We ran RPBE//rev-vdW-DF2 on bond cleavage in N2H4* to yield NH2NH* and H* on Mo(110) with an acetylacetonate adlayer of 2.3 ligands nm⁻² (1.75 nm² cell, acac: acetylacetonate) (remark: the layer has a lower arrangement that the search missed; any barrier to entering the layer is left out) and found that its energy of the transition state relative to the gas-phase reactant is 0.39 eV.

When N2H4* → NH2NH* + H* on Ir(211) precovered with 1.6 hfac nm⁻² (1.82 nm² cell, hfac: hexafluoroacetylacetonate) is calculated with rev-vdW-DF2 (remark: this method missed its lab check on clean surfaces' barriers; any barrier to entering the layer is left out), the energy of the transition state relative to the gas-phase reactant is -1.76 eV.

When the reaction Ru(C6H6)(tmm)* → Ru(CH2C(CH)CH2)(C6H6)* + H* on Ru(0001) precovered with 7.5 NH per nm² (1.59 nm² cell, tmm: trimethylenemethane) is calculated with optB88-vdW//rev-vdW-DF2 (remark: the same calculation in rev-vdW-DF2 missed its lab check on clean surfaces' barriers; the layer has a lower arrangement that the search missed; any barrier to entering the layer is left out), the energy of the transition state relative to the gas-phase reactant is -0.05 eV.

We ran r2SCAN+rVV10//rev-vdW-DF2 on the Si2H6* → 2 SiH3* step on the Ni/Si-terminated NiSi(111) surface at a precoverage of 2.6 PF3 per nm² (surface cell area 1.16 nm²) (remark: the same calculation in rev-vdW-DF2 missed its lab check on clean surfaces' barriers; the surface itself rearranges; the layer rearranges into a higher form than its reference, and a lower one may exist; any barrier to entering the layer is left out) and found that its energy of the transition state relative to the gas-phase reactant is 0.21 eV.

We ran RPBE//rev-vdW-DF2 on the decomposition of surface-bound SiH3N(CH3)2 to surface-bound SiH2N(CH3)2 and H on Si-terminated PtSi(011) (b < a < c) bearing an Pt precoverage of 17.7 per nm² (surface cell area 1.58 nm²) (remark: the saddle has no imaginary mode on a rigid slab) and found that its energy of the transition state relative to the gas-phase reactant is -0.12 eV.

When the fragmentation of adsorbed SiH3N(CH3)2 into adsorbed SiH2N(CH3)2 and one hydrogen adatom on the Si-terminated (112) face of tetragonal MoSi2 with silicon predeposited at an areal density of 16.9 atoms/nm² (surface cell area 1.24 nm²) is calculated with r2SCAN+rVV10//rev-vdW-DF2 (remark: the same calculation in rev-vdW-DF2 missed its lab check on clean surfaces' barriers; the layer has a lower arrangement that the search missed; the surface itself rearranges; the layer rearranges into a lower form than its reference), the energy of the transition state relative to the gas-phase reactant is -0.17 eV.

When the surface reaction HCHO_ads → HCO_ads + H_ads on Rh(111) with 6.0 × 10¹⁴ cm⁻² of preadsorbed Cl (surface cell area 1.01 nm²) is calculated with RPBE//rev-vdW-DF2 (remark: any barrier to entering the layer is left out), the energy of the transition state relative to the gas-phase reactant is 0.39 eV.

We ran RPBE//rev-vdW-DF2 on RuH2(PF3)4* → RuH2(PF3)3* + PF3* on Al-terminated RuAl(100) with 1.9 CH3CH(CH2)CH3 nm⁻² preadsorbed (surface cell area 1.61 nm²) (remark: any barrier to entering the layer is left out; further bonds break past the saddle) and found that its energy of the transition state relative to the gas-phase reactant is 1.40 eV.

We ran RPBE//rev-vdW-DF2 on SiH2I2* → SiHI2* + H* on Co/Si-terminated CoSi(100) with 0.6 iPr-dad per nm² (1.56 nm² cell, iPr-dad: 1,4-diisopropyl-1,4-diazabutadiene) and found that its energy of the transition state relative to the gas-phase reactant is -0.86 eV.

When the reaction Al(CH3CH(CH2)CH3)3* → Al(CH3CH(CH2)CH3)2* + CH3CH(CH2)CH3* on Al/Ni-terminated NiAl(110) precovered with 1.2 iPr-amd per nm² (1.64 nm² cell, iPr-amd: N,N'-diisopropylacetamidinate) is calculated with rev-vdW-DF2 (remark: this method missed its lab check on clean surfaces' barriers; getting through the layer probably has a higher barrier), the energy of the transition state relative to the gas-phase reactant is -0.24 eV.

When the reaction Al(CH3)3* → Al(CH3)2* + CH3* on the Al/Ir termination of IrAl(110) precovered by F at 9.8 per nm² (surface cell area 1.02 nm²) is calculated with RPBE//rev-vdW-DF2 (remark: the layer has a lower arrangement that the search missed; the surface itself rearranges; the layer rearranges into a higher form than its reference, and a lower one may exist; the search may have missed a lower arrangement of the layer; may include a further rebuilding of the surface; an earlier saddle may be higher), the energy of the transition state relative to the gas-phase reactant is -0.77 eV.

When the reaction SiH3N(CH3)2* → SiH2N(CH3)2* + H* on Ni-terminated δ-Ni2Si(100) (axes b < a < c) precovered with 2.9 CH2CHCH2 per nm² (surface cell area 1.05 nm²) is calculated with r2SCAN+rVV10//rev-vdW-DF2 (remark: the same calculation in rev-vdW-DF2 missed its lab check on clean surfaces' barriers; the layer rearranges into a higher form than its reference, and a lower one may exist; the top lies below the separated reactants or products), the energy of the transition state relative to the gas-phase reactant is -1.77 eV and the energy of the transition state less that on the clean surface, both relative to the gas is 0.66 eV.

We ran r2SCAN+rVV10//rev-vdW-DF2 on the reaction Ti(CH3)Cl3* → Ti(CH3)Cl2* + Cl* on Si-terminated C54-TiSi2(111) precovered with 17.6 H per nm² (1.36 nm² cell) (remark: the same calculation in rev-vdW-DF2 missed its lab check on clean surfaces' barriers; the layer has a lower arrangement that the search missed; the barrier may be far too high, as the path may not begin at the reactant's lowest pose; the saddle has no imaginary mode on a rigid slab; the surface itself rearranges; the search may have missed a lower arrangement of the layer; may include a further rebuilding of the surface) and found that its energy of the transition state relative to the gas-phase reactant is 0.36 eV and its energy of the transition state less that on the clean surface, both relative to the gas is 0.64 eV.

We ran rev-vdW-DF2 on the reaction H2* → 2 H* on Al-terminated Al3Ta(110) precovered with 8.6 Cl per nm² (1.4 nm² cell) (remark: this method missed its lab check on clean surfaces' barriers; the layer has a lower arrangement that the search missed; the surface itself rearranges; may include a further rebuilding of the surface; the saddle is mainly another motion than the bond's breaking) and found that its energy of the transition state relative to the gas-phase reactant is 0.72 eV.

We ran r2SCAN+rVV10//rev-vdW-DF2 on scission of SiH3N(CH3)2* into N(CH3)2* and SiH3* on Si-terminated WSi2 (112) in its tetragonal form, precovered with 6.4 Br atoms per nm² (surface cell area 1.24 nm²) (remark: the same calculation in rev-vdW-DF2 missed its lab check on clean surfaces' barriers; the layer has a lower arrangement that the search missed; the surface itself rearranges) and found that its energy of the transition state relative to the gas-phase reactant is 1.31 eV.